First-principles data

HSE06 on r2SCAN geometries predicts that a Zn atom (bonded to 4 O; 3.79 Å from the defect) at interstitial H (charge -1; as H on metal; nearest metals Zn at 1.7 Å, Zn at 1.8 Å, In at 2.2 Å, Zn at 2.5 Å and In at 3.2 Å) in InGaZnO₄ in the amorphous phase (remark: such values missed their lab check; a learned potential made the glass; usually not the lowest form at this charge) has a ⁶⁷Zn C_Q of -15.8 MHz.
HSE06 on r2SCAN geometries predicts that a Zn atom (bonded to 4 O at 1.91 to 2.05 Å) in amorphous 3:1:2 indium-gallium-zinc oxide (no defects, quench #7) (remark: such values missed their lab check; a learned potential made the glass) has a ⁶⁷Zn C_Q of 33.0 MHz.
r2SCAN with semicore states predicts that a Zn atom (bonded to 4 O at 1.94 to 1.99 Å) in Ga-Zn-O in the amorphous phase (Ga:Zn at. ratio 1:2) (no defects, quench #1) (remark: such values missed their lab check; a learned potential made the glass) has a ⁶⁷Zn C_Q of -13.2 MHz.
LAK on r2SCAN geometries predicts that a Zn atom (bonded to 3 O; 2.92 Å from the defect) at an O vacancy holding one H (charge +1; as H on metal; the missing O was bonded to 1 Ga and 2 Zn; nearest metals Ga at 1.9 Å, Zn at 2.0 Å, Zn at 2.6 Å, Zn at 2.8 Å and Zn at 2.9 Å) in amorphous Ga-Zn oxide (Ga:Zn = 1:5) (remark: such values missed their lab check; a learned potential made the glass; includes a lasting rearrangement of the glass) has a ⁶⁷Zn C_Q of 48.1 MHz.
LAK on r2SCAN geometries gives a Zn atom (bonded to 4 O and 1 H; to 5 O without the defect; 1.77 Å from the defect) at an O vacancy holding one H (charge -1; as H on metal; the missing O was bonded to 4 Zn; nearest metals Zn at 1.9 Å, Zn at 2.1 Å, Zn at 2.1 Å, Zn at 2.8 Å and Zn at 3.0 Å) in amorphous In-Ga-Zn oxide (In:Ga:Zn = 1:1:4) (remark: such values missed their lab check; a learned potential made the glass; it may ionize in a larger cell; metals trap two of the electrons, and in HSE06 such forms are almost never as stable as charge +1) a ⁶⁷Zn C_Q of -14.0 MHz.
LAK on r2SCAN geometries gives a Zn atom (bonded to 5 O; 2.98 Å from the defect) at an O vacancy holding two H (charge 0; as two H on metals; the missing O was bonded to 2 Ga and 2 Zn; nearest metals Ga at 1.9 Å, Zn at 2.3 Å, Zn at 2.7 Å, Zn at 3.0 Å and Ga at 3.0 Å) in Ga-Zn-O in the amorphous phase (Ga:Zn at. ratio 1:1) (remark: such values missed their lab check; a learned potential made the glass) a ⁶⁷Zn C_Q of -15.9 MHz.
HSE06 on r2SCAN geometries gives a Zn atom (bonded to 4 O; 2.53 Å from the defect) at interstitial H (charge +1; as a hydroxyl; nearest metals Zn at 2.5 Å, Zn at 2.5 Å, Zn at 2.6 Å, Zn at 2.6 Å and Zn at 2.6 Å) in In-Zn-O in the amorphous phase (In:Zn at. ratio 1:3) (remark: such values missed their lab check; a learned potential made the glass; includes a lasting rearrangement of the glass) a ⁶⁷Zn C_Q of 9.3 MHz.
LAK on r2SCAN geometries gives a Zn atom (bonded to 4 O; 2.37 Å from the defect) at an O vacancy holding one H (charge -1; as H on metal; the missing O was bonded to 2 In and 1 Ga; nearest metals In at 1.4 Å, In at 1.8 Å, Ga at 2.3 Å, Zn at 3.4 Å and Zn at 3.4 Å) in amorphous 1:3:2 indium-gallium-zinc oxide (remark: such values missed their lab check; a learned potential made the glass; metals trap two of the electrons, and in HSE06 such forms are almost never as stable as charge +1) a ⁶⁷Zn C_Q of 27.1 MHz.